Sn-doped puckered SnSe monolayer, Sn on the Se sublattice, free-standing by dielectric-dependent range-separated hybrid r²SCAN (remark: such values missed their lab check) → transition level above valence band (0/-1) 1.21 eV, transition level below conduction band (0/-1) 0.98 eV, transition level relative to the vacuum level (0/-1) -3.88 eV, transition level above valence band (-1/-2) 1.66 eV, transition level below conduction band (-1/-2) 0.53 eV, transition level relative to the vacuum level (-1/-2) -3.42 eV
amorphous InGaZnO4 (a-InGaZnO4), In atom (bonded to 5 O; 3.58 Å from the defect) at an O vacancy holding one H (charge -1; as H on metal; the missing O was bonded to 2 In and 1 Ga; nearest metals Ga at 2.1 Å, Ga at 2.3 Å, In at 2.6 Å, In at 2.8 Å and In at 3.5 Å) by HSE06 on r²SCAN geometries (remark: such values missed their lab check, which had only other elements; a learned potential made the glass; it may ionize in a larger cell; metals trap two of the electrons, and in HSE06 such forms are almost never as stable as charge +1) → quadrupole coupling C_Q of ¹¹⁵In 132 MHz
m-zirconium oxide, defect pair of nitrogen incorporated on the oxygen sublattice and hydrogen in an interstitial position (N_O–H_i), charge -1, spin 1/2, on the O site with 3 Zr at a mean 2.09 Å, about C1 symmetry, nucleus: Zr with 7 O at 2.09 to 2.27 Å, 3.3 Å from the atom with the most spin by DD-PBE0 on HSE06 geometries (remark: hardly checked against measurements for such a metal; this charge is never the stable one; much of the isotropic part may be the PAW potential's error; the isotropic part is numerically unsure by about 3 MHz; the orbital term is left out, and may be large; the isotropic part lacks core polarization) → isotropic ⁹¹Zr hyperfine coupling a 34.0 MHz
amorphous SiO2 bearing 4.1 OH per nm², with adsorbed HCOOH, molecular adsorbate, areal density 0.69 nm⁻² by r²SCAN+rVV10 (remark: one small patch, and a learned potential made the glass; the surface is metastable, as it has a lower form) → deformation energy of the surface 0.13 eV, deformation energy of the adsorbate 0.05 eV, interaction energy of the deformed adsorbate and surface -1.10 eV, nonlocal dispersion term of the adsorption energy -0.19 eV, zero-point energy change on adsorption 0.05 eV, highest harmonic wavenumber of the adsorbate 3273 cm-1
reaction in water in which HF, acting with H3PO4, cleaves the Si–O bond of a SiF3-OSi(OH)3 cluster used to model SiO2, 3 extra explicit H2O, [preassociated etchant] = 1 M, associative mechanism by ωB97M-V/C-PCM//B3LYP-D4 (remark: this method missed its lab check) → Gibbs energy of the reactant complex relative to the separated reactants (25 °C) 42.0 kJ/mol, Gibbs energy of the first transition state relative to the separated reactants (Si-F forms and H transfer, 25 °C) 49.7 kJ/mol, Gibbs energy of the first intermediate relative to the separated reactants (adduct, 25 °C) 19.8 kJ/mol, Gibbs energy of the second transition state relative to the separated reactants (Si-O forms, 25 °C) 44.0 kJ/mol, Gibbs energy of the second intermediate relative to the separated reactants (adduct, 25 °C) 34.6 kJ/mol, Gibbs energy of the third intermediate relative to the separated reactants (adduct, 25 °C) 31.9 kJ/mol
dissociation of adsorbed CH3CHCHC into adsorbed CH2CHCHC and adsorbed H on the Ru/Si-terminated (110) surface of CsCl-type RuSi by rev-vdW-DF2 (remark: not checked against measurements) → reaction energy (each species adsorbed separately) 0.52 eV
the aqueous oxidation of the Si-Si bond of SiH(OH)-Si on an edge of a ten-atom cage cut from silicon and capped with H, as on a (100) face (a cluster model of silicon) by peracetic acid, 3 further explicit waters, etchant at 1 mol/L, multistep oxidation by ωB97M-V/C-PCM//B3LYP-D4 (remark: this method missed its lab check; a lower path may exist) → Gibbs energy barrier at 25 °C (largest rise from the reactants or any minimum reached first) 89.1 kJ/mol, log10 of the Eyring rate per bond in s⁻¹ (25 °C, 1 mol/L of etchant) -2.8
substitutional fluorine impurity (F_O) in an amorphous oxide of Ga and Zn in the atomic ratio 5:1, site: O, original coordination: 3 Ga (1.87, 1.93, 1.95 Å), Fermi level: CBM, reference states: ½F2 and ½O2 by DD-PBE0 (remark: a learned potential made the glass; not checked against measurements; one site in one model; includes a lasting rearrangement of the glass) → formation energy (charge +1) 0.51 eV
LaNi4Si (Cmmm), r2SCAN structure, axes c < a < b by LAK → mean Fermi velocity 3.78 ×10⁵ m/s
pristine Ru(0001), band of the umbrella of CH3 bonded to three Ru (one mode per cell) at the reacting site before the step Me* + H* → CH4 (earlier: CH4 dissociates at a bond to H), cell covering 1.0 square nanometres by GGA-PBEsol (remark: not checked against measurements) → infrared intensity (per cell, field normal to the surface) 21 km/mol
a-InGaZnO (In:Ga:Zn = 5:1:6), O atom (bonded to 2 In and 2 Zn; 2.66 Å from the defect) at an O vacancy holding two H (charge 0; as two H on metals; the missing O was bonded to 1 In and 3 Zn; nearest metals Zn at 1.9 Å, Zn at 1.9 Å, In at 2.1 Å, Zn at 2.2 Å and In at 3.6 Å) by LAK on r²SCAN geometries (remark: such values missed their lab check; a learned potential made the glass) → quadrupole coupling C_Q of ¹⁷O 1.43 MHz
fivefold-coordinated site on ScF3(100), reaction Sc(CO)* + 3 F* → Sc vacancy + ScF3(CO)(g) at a top Sc atom (originally bonded to 5 F), simulation cell with a 1.62 nm² cross-section parallel to the surface by ωB97M-V//r²SCAN+rVV10 (remark: not checked against measurements; the vacancy's form may be peculiar to r2SCAN+rVV10) → desorption energy of the etch product 5.55 eV
clean Si(001)-2x1, Ge top layer, reaction Ge2H6(g) → GeH3* + GeH3* (dissociative adsorption; the two halves go to facing atoms of two dimer rows) at whichever two nearby dimer atoms give the lowest path (bare Ge and bare Ge), cell cross-section 2.36 nm² parallel to the surface by transition-state theory on HSE06-D3(BJ)//r²SCAN+rVV10 (remark: r2SCAN+rVV10 missed its lab check on barriers) → log10 of the rate of crossing the barrier in s⁻¹ (from the gas at 1 Torr, per free site, 400 °C) 2.4, log10 of the rate of crossing the barrier in s⁻¹ (from the gas at 1 Torr, per free site, 600 °C) 2.3, log10 of the rate of crossing the barrier in s⁻¹ (from the gas at 1 Torr, per free site, 800 °C) 2.2, log10 of the rate of crossing the barrier in s⁻¹ (from the gas at 1 Torr, per free site, 1000 °C) 2.2, log10 of the rate constant of crossing the barrier in s⁻¹ (from the adsorbed state, 400 °C) 7.7, log10 of the rate constant of crossing the barrier in s⁻¹ (from the adsorbed state, 600 °C) 8.8
transition state of the gas-phase reaction Al(CH3CH(CH3)O)(CH3)2 + Si(OH)2(OSiH3)2 → Al(OSi(OH)(OSiH3)2)(CH3CH(CH3)O)(CH3) + CH4, singlet path; second reactant: a molecular model of a geminal silanol; surface modeled: silica by ωB97X-D3(BJ) → Al-C distance (breaking bond) 2.10 Å, Al-C Mayer bond order (breaking bond) 0.73, H-O distance (breaking bond) 1.18 Å, H-O Mayer bond order (breaking bond) 0.44, Al-O distance (forming bond) 1.86 Å, Al-O Mayer bond order (forming bond) 0.66
wurtzite AlN with Ca on 8.33% of the cation sites and Ge on 8.33% of the cation sites, stress-free, one quasi-random Al40Ca4Ge4N48 cell by LDA (remark: the same calculation in r2SCAN+rVV10 missed its lab check) → electromechanical coupling kt² 7.8 %
the gas-phase dissociative electron attachment e⁻ + SeCl → Se⁻ + Cl by ωB97M-V//ωB97X-D3(BJ) (remark: not checked against measurements) → thermochemical threshold energy at 0 K 0.74 eV